When Zr2TiN2 (C2/m) is calculated with DFT-r2SCAN, the cell volume per atom is 13.5 Å³ per atom.